First-principles data

4H-SiC(0001), with one OH on each top Si atom, ordered monolayer of the aminosilane C12H29NSi (O-H* + R-SiMe2(NMe2) → O-SiMe2R* + HNMe2, R = octyl), 2.44 molecules per nm², 1 per cell; BEEF-vdW on rev-vdW-DF2 geometries (remark: this kind of calculation missed its lab check; on the hexagonally stacked one of this polytype's two terraces; such changes were mostly too negative; the uncoated slab has two close forms, which differ in work function); Φ_coated − Φ_uncoated (step in E_vac at zero band bending): -0.17 eV
Al-vacancy defect near the interface of pseudomorphically strained Al0.25Ga0.75N on GaN(0001), 6.1 Å from interface 2 into the Al0.25Ga0.75N facing the N-polar (000-1) face of GaN, bonded to 4 N; DFT-HSE06 (remark: one site in one model; a broken-symmetry spin state; this method missed its lab check); effective U for charge state 0: 0.71 eV
Al (Fm-3m), S on Al's site; DFT-r2SCAN (remark: the same calculation in PBEsol missed its lab check); defect relaxation volume: 6.8 Å³; minimum dE_f/dε over defect orientations for biaxial tensile strain in the (111) plane: -72 meV/%; largest (most positive or least negative) strain derivative of the formation energy among defect orientations, (111) biaxial tension: -38 meV/%; formation energy change per unit tensile strain under [100] uniaxial stress: -13 meV/%
SiO2 on biaxially strained Si0.75Ge0.25(110) (in-plane lattice constant of Si), Si dangling bond (backed by three Si, a centre of the Pb family) near the interface, 0.9 Å into the Si0.75Ge0.25 from interface 1, total charge -1, reaction: Si-H + H in a bond of the channel → bare Si + H2; DFT-r2SCAN (remark: one path at one site in one model; the bonds that change differ from those named; the same calculation in HSE06 missed its lab check); energy of the initial state relative to the neutral dangling bond alone, H2 in the gas and an electron at the conduction edge of Si0.75Ge0.25: 0.06 eV; energy of the transition state relative to the neutral dangling bond alone, H2 in the gas and an electron at the conduction edge of Si0.75Ge0.25: 0.73 eV; energy of the final state relative to the neutral dangling bond alone, H2 in the gas and an electron at the conduction edge of Si0.75Ge0.25: -0.15 eV
a-InGaZnO (In:Ga:Zn = 2:1:3), O atom (bonded to 3 In and 1 Zn; 2.90 Å from the defect) at interstitial H (charge -1; as H on metal; nearest metals Zn at 1.7 Å, Zn at 1.9 Å, Zn at 2.5 Å, Zn at 2.8 Å and Zn at 3.1 Å); LAK on r2SCAN geometries (remark: such values missed their lab check; a learned potential made the glass; usually not the lowest form at this charge; includes a lasting rearrangement of the glass); C_Q (e²qQ/h) of ¹⁷O: -2.00 MHz
an O vacancy with 2 N in place of 2 O beside it near the interface of amorphous SiO2 on amorphous InGaZnO4 (model 2), 3.2 Å into the amorphous InGaZnO4 from interface 1; TASK (remark: one site in one model; the glass itself may hold the carrier; involves a charge at which two N have bonded as N2 or its anion; the defect moves or rebonds away from this site; a nearby site is lower; a lower state of another sort isn't counted; includes a wider rearrangement of the stack; an unsure charge correction; the same calculation in HSE06 missed its lab check); (+6/0) charge transition level above the VBM of amorphous InGaZnO4: 1.80 eV
α-AlF3(01-12) with an added AlF3 monomer, ligand transfer F* + Al(CH3)3 → CH3* + AlF(CH3)2, which hands CH3 to the added Al atom (originally bonded to 5 F; already with 2 CH3 in place of as many F), periodic surface cell, 1.92 nm² in area; r2SCAN+rVV10 (remark: this method missed its lab check on barriers; a lower path may exist; other bonds change too; the product has a lower form; the saddle may be that of another motion); max_(i<j) (Ej − Ei) along the reaction path, including desorption: 3.35 eV
(111)-oriented bixbyite-phase Y2O3 with HBr adsorbed on its previously bare surface at an areal density of 9.3 nm⁻², periodic surface cell, 1.94 nm² in area; r2SCAN+rVV10 (remark: a rebuilt layer, which a real surface needn't reach); Bader charge before modification (mean), lifted surface Y bonded to 3 added Br: 2.21 e; average Bader charge after modification on lifted surface Y bonded to 3 added Br: 2.22 e; d_avg of uncleaved yttrium–oxygen back bonds before the surface is modified (surface Y subsequently raised and coordinated by 3 added Br): 2.212 Å; average length of the intact Y–O back bonds after surface modification (lifted surface Y bonded to 3 added Br): 2.293 Å
subsurface O_i in NbSi2(10-12) (Si termination), 10 O* per cell, areal density 9.8 nm⁻², weakest-binding one moved to its minimum-energy site in the first 2.15 Å under the surface, other O* staying adsorbed; RPBE on rescaled rev-vdW-DF2 geometries (remark: the same calculation in rev-vdW-DF2 missed its lab check on pure metals; the layer reconstructs the surface, and other reconstructions may be lower; metastable, as a structure with another adatom moved lies lower; reference state: metastable, as a structure with one of the layer's atoms under the surface lies lower); energy relative to the adsorbed state O*: 0.41 eV
CH3CH(CH3)OH adsorbed on Ru(0001) precovered with 9.8 O per nm², 1.02 nm² cell; rev-vdW-DF2; q_Bader(ads): 0.12 e; work-function difference between the surface with and without the adsorbate: -1.12 eV; highest harmonic wavenumber of the adsorbate: 3508 cm-1
the reaction CH3CH(CH3)OH* → CH3CH(CH3)O* + H* on Mo(110) precovered with 1.8 CH2CHCHCH2 per nm², 1.12 nm² cell; RPBE//rev-vdW-DF2 (remark: the layer has a lower arrangement that the search missed; any barrier to entering the layer is left out); saddle-point energy with respect to the gaseous reactant: 0.53 eV
SiI3(a) → SiI2(a) + I(a) on CoSi2(110)-Co/Si; optB88-vdW//rev-vdW-DF2 (remark: not checked against measurements; an adsorbate has partly split); surface reaction energy ΔE, each adsorbate in its own cell: -0.27 eV